Within r2SCAN+rVV10, the etch step (*O)3Si(OH) + HCl(g) → (*O)3SiCl + H2O(g) (HCl replacing OH) on amorphous SiO₂ surface with an OH density of 4.1 nm⁻² (at one SiO₄ unit with initial-state Si–O distances of 1.60, 1.63, 1.64 and 1.64 Å, lateral cell area 1.45 nm²) (remark: one patch of a glass that a learned potential made; one site of one small amorphous model; the surface is metastable, as it has a lower form) is found to have a Bader charge of the reacting Si atom at the transition state of 3.30 e, a Bader charge of the reacting O atom at the transition state of -1.36 e, a Bader charge of the reacting Cl atom at the transition state of -0.71 e and a Bader charge of the reacting H atom at the transition state of 0.65 e.